First-principles data

Task: estimate the LAK on r2SCAN geometries result for a Zn atom (bonded to 5 O at 1.99 to 2.27 Å) in a-In–Ga–Zn–O with cation ratio In:Ga:Zn = 3:2:1 (defect-free, quenched sample 3) (remark: such values missed their lab check; a learned potential made the glass).
Answer: zinc-67 quadrupolar coupling C_Q 8.0 MHz